DFT results

We ran HSE06-D3(BJ)//r²SCAN+rVV10 on the reaction Hf* + 4 F* + CH3OH(g) → Hf vacancy + HfF3(OCH3)(g) + HF(g) at a top Hf atom (originally bonded to 6 F) on HfF4 (100) (1.52 nm² surface cell) (remark: r2SCAN+rVV10 missed its lab check on which materials etch) and found that its overall ΔE per removed atom is 3.54 eV. We ran DFT (r2SCAN) on Sb replacing N (SbN) in beta-silicon nitride in P63/m (defect charge 0, N site with CN = 3, host d(N–Si) = 1.73–1.74 Å) (remark: such values missed their lab check) and found that its ΔE_B(N 1s) w.r.t. perfect bulk (initial-state approx., 1 atom, 4.7 Å from defect center) is 0.48 eV. When H at an interstitial site in amorphous In-Ga-Zn oxide (In:Ga:Zn = 2:3:1 at. ratio) (E_F at CBM, ½H2 as reference state, 174-atom structure no. 8) is calculated with HISS (remark: a learned potential made the glass; not checked against measurements), the formation energy of the most favorable site in the +1 charge state is -0.68 eV, the defect formation energy at the lowest-energy site (q = -1, only the hydride counted for q = -1) is 0.19 eV and the defect formation energy at the lowest-energy site (q = -1, OH beside two trapped electrons) is -0.37 eV. When the reaction B-N + H2 → B-H + H-N of one molecule with one B-N bond in sp²-bonded a-BN (attack at the B of one BN3 unit, 1.46 Å bond taken as typical, leaving N shared by 3 B at 119° and 129° to this bond) is calculated with r²SCAN+rVV10 (remark: the glass is a bond-switching model; the attacked bond doesn't fully break), the ZPE(TS) − ZPE(free gas) − ZPE(empty glass) is 0.12 eV and the zero-point energy correction to the reaction energy (relative to the free gas and the empty glass) is 0.30 eV. When the reaction Mo(N(CH3)2)* + O* → Mo(CH3NCH2)* + OH* on Mo(321) is calculated with RPBE//rev-vdW-DF2 (remark: this method puts whole depositions too far uphill), the reaction energy at infinite separation of the adsorbed species is 0.00 eV. When the elementary step SiI3CH2CHCH2* → SiI2CH2CHCH2* + I* on the Ni-terminated (100) surface of δ-Ni2Si (axes b < a < c) is calculated with optB88-vdW//rev-vdW-DF2 (remark: the same calculation in rev-vdW-DF2 missed its lab check), the activation energy (E_a) relative to the adsorbed reactant state is 0.46 eV and the E_TS relative to the gas-phase reactant is -1.99 eV. When the process PHBr(g) + e⁻ → PBr(g) + H⁺(g) + 2e⁻ is calculated with PBE0-D3(BJ)//ωB97X-D3(BJ) (remark: not checked against measurements), the 0 K thermochemical threshold energy is 16.61 eV. When an O atom (bonded to 1 In and 2 Ga; 3.98 Å from the defect) at an O vacancy (charge 0; the missing O was bonded to 1 Ga and 3 Zn; nearest metals Zn at 1.5 Å, Zn at 1.6 Å, Zn at 1.6 Å, Ga at 2.7 Å and In at 3.5 Å) in a-In–Ga–Zn–O with cation ratio In:Ga:Zn = 1:2:1 is calculated with DFT (r2SCAN) (remark: such values missed their lab check; a learned potential made the glass), the ¹⁷O quadrupolar coupling constant C_Q is 5.22 MHz and the quadrupolar asymmetry parameter η_Q is 0.37.